Simulation summary

cubic BiTi₆Zn (Pm3̄), neutral bismuth antisite on the zinc site (Bi_{Zn}), 32-atom simulation cell
functional: r2SCAN meta-GGA
density of states within about 0.4 eV of the Fermi energy: 1.336 states/eV per atom

(010)-oriented orthorhombic C₂TaZr surface (Pmmn), 9.1 Å thick
functional: HSE06 hybrid DFT
vacuum work function: 3.4 eV

BaSr4Ca (P4/mmm), (110) surface, 6.7 Å film
functional: r²SCAN+SOC
remark: doubtful: the cells may differ in a second way, such as a distortion that only some of them made, so their differences needn't come from the stated change
density of states within about 0.2 eV of the Fermi energy: 1.404 states/eV per atom

tetragonal MoSn₂ (I4/mcm), germanium substituting for tin (Ge_{Sn}), substitution level 1/16
functional: DFT-LDA
density of states within about 0.4 eV of the Fermi energy: 0.439 states/eV per atom

(110)-oriented orthorhombic Cu₂GaY₂ surface (Cmmm), 11.6 Å thick
functional: PET-OMat-S (machine-learned potential)
specific surface energy: 1.2 J/m^2

In5GaSb6 (P1)
functional: r2SCAN meta-GGA
lattice constant a: 6.477 angstrom
length of lattice vector b: 7.939 angstrom
c-axis lattice parameter: 9.181 angstrom

FePt4 (I4/m)
functional: MEAM (force field)
G_Hill: 70.80 GPa
VRH Young's modulus: 195.3 GPa
elastic stiffness c11: 348.9 GPa
elastic stiffness c12: 217.8 GPa
elastic stiffness c13: 240.8 GPa
elastic stiffness c33: 326.2 GPa

half-Heusler NiSbTi
functional: HSE06 hybrid DFT
density of states within about 0.2 eV of the Fermi energy: 0.606 states/eV per atom
Fermi-surface average of v_F: 4.310 10⁵ m/s

Br₆Cu₂Mo, two-dimensional structure
functional: HSE06 hybrid DFT
IP: 6.7 eV

tetragonal Bi₂Ga₂Sn (I4/mmm), germanium substituting for tin (Ge_{Sn}), substitution level 1/5
functional: r2SCAN meta-GGA
density of states within about 0.4 eV of the Fermi energy: 0.510 states/eV per atom

Li3YAs2, (10-10) film, about 11 Å thick (on the ordered crystal's own axes), with Ag for the outermost Li
functional: GGA-PBEsol
IP: 4.8 eV

(110)-oriented tetragonal InV₂ surface (I4/mmm), 6.7 Å thick
functional: r2SCAN meta-GGA
vacuum work function: 4.5 eV

rhombohedral Ca₄Mg₃ (R3̄)
functional: DFT-LDA
calculated band gap E_g: 0.0 eV

(001)-oriented monoclinic LiO₆Si₂Ti surface (C2/c), 9.9 Å thick
functional: r2SCAN meta-GGA
E_vac − E_CBM: 4.8 eV

(110)-oriented orthorhombic IrPdTe₃ surface (Cmc2₁), 8.0 Å thick
functional: PBEsol+DMFT
maximum long-time d-shell magnetic moment in the paramagnetic phase: 0.040 Bohr magnetons
max. d-shell μ_inst: 0.723 Bohr magnetons
quasiparticle mass enhancement factor m*/m_b: 1.019

ScZrIrAg (F-43m), (110) surface, 4.7 Å film
functional: r2SCAN meta-GGA
density of states within about 0.2 eV of the Fermi energy: 0.944 states/eV per atom